First-principles data

Mn2PI (Cm); PBE; formation energy: -0.23 eV/atom
TiZnCu2S4 (Pmn2_1, #31); PBE (remark: doubtful: it includes the strain energy of another functional's geometry); formation energy: -0.74 eV/atom
B2 MgSc (Pm-3m), started as CsCl type; PBE; formation energy: -0.03 eV/atom
AlCu2Ta (P4mm, #99); PBE; formation energy: -0.13 eV/atom
Na2Li2AsBr (R3m); PBEsol; formation energy: -0.80 eV/atom
AuCuAl4 (Cccm); PBEsol; formation energy: -0.22 eV/atom
GaInCu2S4 (I-4, #82); PBEsol; formation energy: -0.56 eV/atom
AlGa2PAs2 (P3m1, #156); PBE; formation energy: -0.42 eV/atom